Simulation summary

Formula, System, Method, Remark, Result
incoming O atom adsorbed on Ir(111) with 6.8 CN per nm² already on the surface, surface cell area 1.03 nm², rev-vdW-DF2, "the layer rearranges into a higher form than its reference, and a lower one may exist; the search may have missed a lower arrangement of the layer", sum of net atomic Bader charges over the adsorbate -0.70 e; work function shift upon adsorption 0.81 eV; highest adsorbate normal-mode frequency (harmonic approximation) 521 cm-1
C2/m β-Ga2O3 with 4.17% Se-for-Ga substitution (1.6×10²¹ dopants per cm³), "neutral dopant in a periodic supercell, site coordinated by 4 O, undoped r2SCAN lattice parameters, Cs site symmetry, without SOC", LAK on r2SCAN geometries, "not checked against measurements; another form is close in energy, and other methods may prefer it", calculated first moment of the lowest minority-spin in-gap impurity band above the VBM 1.06 eV; calculated bottom of the lowest in-gap impurity band (minority spin) above the VBM 0.75 eV; calculated E_top − E_VBM of the lowest minority-spin in-gap impurity band 1.15 eV; filling of the lowest minority-spin dopant-induced band in the energy gap 100 %; share on Se of the lowest minority-spin impurity band in the gap 17 %; share of the lowest minority-spin intragap impurity band carried by the host atoms adjacent to the Se dopant 66 %
aluminum nitride (AlN), "Na_Al center, charge 0, spin 1, about Cs symmetry, nucleus: N with 3 Al at 1.88 to 1.91 Å and 1 Na at 2.21 Å, with the most spin, mean of 2 alike", r2SCAN on HSE06 geometries, -, ¹⁴N quadrupole coupling constant e²qQ/h 4.81 MHz; integrated spin magnetization in the atom's Voronoi volume 0.699 electrons
m-zirconia, "O_i–Ti_Zr pair, defect charge -1, electron spin 1/2, point symmetry ~C1", r2SCAN on HSE06 geometries, this charge is never the stable one, net spin magnetization summed over all O sites 1.04 electrons; net spin magnetization summed over all Ti sites 0.00 electrons; net spin magnetization summed over all Zr sites -0.04 electrons
gas-phase reaction TiPh(OMe)3 → Ti(OMe)3 + Ph, -, PBE0-D3(BJ), not checked against measurements, ΔS of reaction at T = 298 K and p = 1 bar 181 J/(mol K)
CuCl(110) surface, "ligand transfer Cl* + HI → I* + HCl, which hands I to a top Cu atom (originally bonded to 3 Cl), 1.60 nm² surface cell", RPBE//r2SCAN+rVV10, "r2SCAN+rVV10 missed its lab check on barriers; a lower path may exist; the whole slab distorted, so it may not be the real surface", "activation energy Ea, referenced to the adsorbed state 0.24 eV; TS energy relative to separated reactants 0.35 eV; reverse barrier from the adsorbed products 0.09 eV"
non-crystalline Al2O3 layer over a non-crystalline InGaZnO4 underlayer, O atom (bonded to 1 H at 0.99 Å and 2 Al at 1.77 to 1.99 Å; bonded to the added H; 4.1 Å into the amorphous Al2O3 from the interface) at an O vacancy with added H (charge +3; 3.4 Å into the amorphous Al2O3 from the interface) in a stack, HSE06 ΔSCF, atoms' shifts narrowly missed their lab check; one small model of the interface; includes a wider rearrangement of the stack; atoms move off their sites; the passivant doesn't stay bonded at the defect, O 1s CLS vs. the same atom with the defect absent 1.75 eV
clean Si(111)-2×2 with adatoms, "reaction GeCl4(g) → GeCl3* + Cl* (dissociative adsorption; GeCl3 goes to the Si rest atom and Cl to the Si adatom) at an adatom and the nearest rest atom (bare Si and bare Si), 1.54 nm² cell", rev-vdW-DF2//r2SCAN+rVV10, not checked against measurements, ΔE_ads of the pre-reaction complex (negative when bound) -0.98 eV; reaction energy relative to the separated reactants -2.93 eV